First-principles data

Crystal; Symmetry; System; Functional; Electronic permittivity, as AMSET was given it
KGaSb₄; Pnma, no. 62; temperature: 600, bands: hse06, carriers: electrons, doping: 19; perturbation theory (r2SCAN); 11.9
HgAsP; P41212; temperature: 600, bands: hse06, carriers: holes, doping: 19; perturbation theory (r2SCAN); 13.7